Simulation summary

chalcopyrite GaAgS2 [I-42d], vanadium-for-Ag substitution, site fraction 1/8 by r2SCAN → substitution energy E_sub 0.36 eV
Y2In3 [Fdd2], Ga substituting for In (11-fold site), 1 in 18 by N12 (remark: doubtful: it includes the strain energy of another functional's geometry) → substitution energy E_sub -0.24 eV
Ti3Nb13 [Amm2], Mo substituting for Ti (next to 12 Nb and 2 Ti), 1 in 6 by SOGGA (remark: doubtful: it includes the strain energy of another functional's geometry) → substitution energy E_sub -0.34 eV
GaRu3Ti2 [P-3m1], In-for-Ga substitution (InGa), site fraction 1/6 by LDA (remark: doubtful: it includes the strain energy of another functional's geometry) → substitution energy E_sub 1.19 eV